First-principles data

Compound, Symmetry, System, Method, Remark, Static dielectric constant, experiment
SrCd2F6, P-31m, -, DFT (r2SCAN), -, 7.7, -
ordered Si0.5Ge1.5N2O, P1, -, DFT-PBEsol, -, 7.9, -
AlNO4, P21, -, DFT-PBEsol, -, 6.2, -
ilmenite-type sodium niobate, -, -, DFT (r2SCAN), -, 14.1, NaNbO3 (Pbcm): static permittivity = 600 (single crystal)
LuAlB2O6, R-3, -, DFT (r2SCAN), -, 10.6, -
Rh2O3(II)-type gallium oxide, -, +2% biaxial strain in the (100) plane, DFT-PBEsol, -, 17.3, unstrained Ga2O3 (C2/m): static permittivity = 10 (approximate)
ordered Mg0.4Cd0.6Te, I-4m2, -, DFT (r2SCAN), -, 9.1, -
Mg2SiTe4, I-42m, -, r2SCAN+D4, -, 8.0, -
KAgO2, C2/c, +1.5% biaxial strain in the (001) plane, DFT-PBEsol, -, 6.5, -
KBeAs, P-6m2, -, DFT-PBEsol, doubtful, 9.7, -
ordered ZnSe0.6S0.2Te0.2, Cm, +2% biaxial strain in the (001) plane, DFT (r2SCAN), -, 10.0, -
Na2Pb2Se3, C2/m, -, DFT-PBEsol, -, 32.3, -